Computed values

pentamolybdenum trisilicide (Mo$_5$Si$_3$) [I4/mcm], C dopant on a Si site (CSi), silicon site, Wyckoff 4a by DFT-PBEsol (remark: not checked against measurements) -> ΔE$_f$ relative to the most stable C site (Mo-rich limit set by E$_f$ = 0 for a native defect) 0.13 eV, ΔE$_f$ relative to the most stable C site (Si-rich limit set by E$_f$ = 0 for a native defect) 1.01 eV, formation energy above that of the most favorable C site, for chemical potentials at the middle of their allowed range 0.16 eV
SiH$_3$Cl* on Si-terminated C54-TiSi$_2$(111) precovered by Cl* at 10.3 nm⁻², slab cell with a surface area of 1.36 nm² by rev-vdW-DF2 (remark: this method missed its lab check on clean surfaces; the surface itself rearranges; the layer rearranges into a lower form than its reference; the layer has a lower arrangement that the search missed; may include a further rebuilding of the surface) -> E$_{ads}$ (negative if bound) -0.36 eV
reaction Al(dmap)I* → AlI* + dmap* on Al-terminated θ-CuAl2(001), dmap: 1-dimethylamino-2-propoxide by harmonic transition-state theory on optB88-vdW//rev-vdW-DF2 (remark: the same calculation in rev-vdW-DF2 missed its lab check on barriers; DFT didn't follow the whole path) -> log10(k$_f$/s⁻¹) at 200 °C -0.1, log10(k$_f$/s⁻¹) at 300 °C 2.2, log10(k$_f$/s⁻¹) at 400 °C 3.8, 300 °C reverse rate constant per site at unit coverages, log10(k/s⁻¹) 5.1
a-Si$_3$N$_4$, one Ne atom, at one supercell's bottleneck, ringed by 5 Si and 5 N atoms and centred 1.69 Å from the nearest atom of the empty host, with a closest Ne–N contact of 2.07 Å by r2SCAN+rVV10 (remark: a learned potential made the glass) -> hop length d over the migration barrier 4.1 Å, max. net displacement of a matrix atom in the diffusion jump 0.3 Å, migration energy E$_m$ for that individual jump from its shallower side, computed with coarser settings 1.14 eV, migration energy E$_m$ for that individual jump from its deeper side, computed with coarser settings 2.13 eV
moly disilicide (MoSi$_2$) [I4/mmm], N on Si's site at the stacking fault on (110), 1/4[1$\bar{1}$1] translation across the fault plane by PBEsol on r2SCAN geometries (remark: not checked against measurements; a lower structure may be missing) -> segregation energy at the site closest to the fault plane (negative = bound) -0.002 eV, minimum segregation energy among sites near the fault, negative if attractive -0.273 eV
the reactant complex of the gas-phase reaction C6H5NH2 + Si(O)(OSiH3)2 → Si(OH)(OSiH3)2(NHC6H5), singlet; second reactant: a molecular model of a silanone, which is an Si=O; surface modeled: silica by ωB97X-D3(BJ) -> ΔS(298 K, 1 bar) relative to separated reactants -186.3 J/(mol K), net Hirshfeld charge on the first reactant moiety 0.45 e
CH$_2$C(C)CH$_2$ + O → CH$_2$C(C)CH + OH reaction with all species adsorbed on Ru(0001) by harmonic transition-state theory on r2SCAN+rVV10//rev-vdW-DF2 (remark: the same calculation in rev-vdW-DF2 missed its lab check on barriers) -> log10 of the forward rate constant in s⁻¹ at 200 °C, per site at unit coverages -5.0, log10 of the forward rate constant in s⁻¹ at 300 °C, per site at unit coverages -1.9, log10 of the forward rate constant in s⁻¹ at 400 °C, per site at unit coverages 0.4, 300 °C reverse rate constant per site at unit coverages, log10(k/s⁻¹) 4.9
gas-phase reaction Ag(Me-amd) + H2O → Ag(OH) + HMe-amd, Me-amd: N,N'-dimethylacetamidinato by CCSD(T)//PBE0-D3(BJ) (remark: not checked against measurements) -> ΔH$_{rxn}$ at 298 K 57.2 kJ/mol
a-InGaZnO$_4$ (cooling rate 3 K/ps), Zn atom (bonded to 4 O; 3.41 Å from the defect) at interstitial H (charge -1; as H on metal; nearest metals Ga at 1.6 Å, Zn at 2.0 Å, Ga at 2.7 Å, Ga at 2.8 Å and Zn at 3.0 Å) by LAK on r2SCAN geometries (remark: such values missed their lab check; a learned potential made the glass; usually not the lowest form at this charge; the sign means little, as η is near 1) -> ⁶⁷Zn quadrupole coupling C_Q (eQV_zz/h) -32.5 MHz
zinc-blende gallium(III) phosphide [F$\bar{4}$3m], Na dopant on a Ga site (NaGa) by hybrid DFT (HSE06) -> emission FWHM at 300 K for electron capture in charge state -1 0.26 eV
freestanding (0001)-oriented α-Al$_2$O$_3$ (corundum structure, R$\bar{3}$c) film 8 cation layers thick, indexed in a 4.8 × 4.8 × 13.0 Å basis, double-sided HF adsorption, 2 per side per 20 Å² cell by r2SCAN on r2SCAN+rVV10 geometries (remark: not checked against measurements) -> surface formation energy (mean of both faces, relative to the crystal and free HF at 0 K) -0.88 J/m^2, 0 K formation energy E$_f$ relative to bulk corundum (R$\bar{3}$c) and HF(g) -134.7 meV per cation, total-energy change on adsorption per HF added to the pristine slab (negative if stabilizing) -1.708 eV
carbon (C) [Fd$\bar{3}$m], F substitutional (FC), charge state -1, 2 unpaired electrons, free-carrier scattering neglected, defect concentration 1 × 10²⁰ cm⁻³ by HSE06 (partly with r2SCAN force constants) + T-matrix and Boltzmann transport (remark: the same calculation in r2SCAN missed its lab check on dopants that give free carriers; leaves out scattering by the defect's spin or reorientation; from a small supercell, whose images affect the defect strongly) -> average phonon-defect relaxation rate 1/τ at 4 THz, mass mismatch only 0.014 ns⁻¹, average phonon-defect relaxation rate 1/τ at 6 THz, mass mismatch only 0.078 ns⁻¹, average phonon-defect relaxation rate 1/τ at 8 THz, mass mismatch only 0.28 ns⁻¹, average phonon-defect relaxation rate 1/τ at 12 THz, mass mismatch only 2.2 ns⁻¹, average phonon-defect relaxation rate 1/τ at 16 THz, mass mismatch only 15 ns⁻¹, average phonon-defect relaxation rate 1/τ at 24 THz, mass mismatch only 25 ns⁻¹
YPd$_5$Al$_2$ [I4/mmm], geometry optimized at the r²SCAN level by r2SCAN + SOC + Boltzmann transport with a constant mean free path (remark: the same calculation in r2SCAN missed its lab check; the mean Hall coefficient's sign depends on the scattering that is assumed; so anisotropic that a polycrystal's value can lie far from the mean) -> ordinary R$_H$ (B ∥ a, B → 0, 295 K) 0.125 ×10⁻¹⁰ m³/C, low-field ordinary Hall coefficient R$_H$ at 295 K for B ∥ c 2.17 ×10⁻¹⁰ m³/C, orientationally averaged weak-field ordinary Hall coefficient at 295 K 0.805 ×10⁻¹⁰ m³/C
a-TiO$_2$ with an OH site density of 4.1 sites/nm², MoOF4 adsorbed, in-plane cell area 1.46 nm² by HSE06-D3(BJ)//r2SCAN+rVV10 (remark: not checked against measurements; one patch of a glass that a learned potential made) -> adsorption energy for molecular (undissociated) adsorption, negative if favourable -1.38 eV
amorphous Rh20Si80, melt-quenched by LDA on PBEsol geometries (remark: a learned potential made the glass) -> total DOS per atom at the Fermi energy 0.29 states/(eV atom)
bare GaN(10-10), recoil ejection of N from the surface, kick 25° from the outward normal at a random open azimuth to the N atom, which has 3 N-Ga bonds to the surface and is outermost, 0.99 nm² cell at 0 K by DFT (r2SCAN) (remark: not checked against measurements) -> frozen-geometry removal energy E$_{rem}$ of neutral N 6.89 eV